Simulation summary

Formula	Space group	System	Method	Remark	min. optical phonon freq. at Γ (imag. as negative) [cm-1]
Cd1 Pb2 S5 Sn2	R3m	-	MACE-MPA-0 (machine-learned potential)	-	30.36
SnS2	-	sheet, +1.2% biaxial strain in its plane	PET-OMAD-S (machine-learned potential)	-	192.5
C$_{6}$H$_{16}$ClIN$_{2}$Zn	C2/c	at 1 GPa	r²SCAN+D3(BJ)	-	24.16
Ba3 Fe2 Se9 Sr1	P3m1	-	DFT (PBEsol)	not the ground state	-63.09
CsBaAs	P-62m	-	r2SCAN meta-GGA	-	-56.10
ordered Cu$_{2}$SiTe$_{0.5}$Se$_{2.5}$	Cm	-	PET-MAD-S 1.6 (machine-learned potential)	-	48.87
Ga5 In1 P2 Sb4	P3m1	-	MACE-MPA-0 (machine-learned potential)	-	27.16
Ge6 Hf1 Pd6	P6/mmm	-	PET-OMat-S (machine-learned potential)	-	-84.68
Fe2Pd3Ni3	Pmmm	-	DFT-LDA	-	125.6
Co1 Fe1 Ga2 Hf2 Ir2	P$\bar{4}$m2	-	DFT (PBEsol)	-	93.90
Ba3 Fe2 Mg1 O9	P$\bar{3}$m1	-	PET-OMat-S (machine-learned potential)	-	78.19
ordered Ga$_{0.5}$Al$_{0.5}$P$_{0.75}$Sb$_{0.25}$	R3m	-	GFN1-xTB (tight binding)	-	27.61
C$_{22}$H$_{14}$N$_{2}$	P2$_{1}$/c	at 3 GPa	rVV10	-	52.12
Mo2Pt2Se5Te3	P3m1	-	rVV10	-	17.07
Ca1 Mg5 Se6	C2/m	-	PET-MAD-S 1.6 (machine-learned potential)	-	96.41
Mn2P	P63/mmc	-	HSE06 hybrid DFT	-	119.3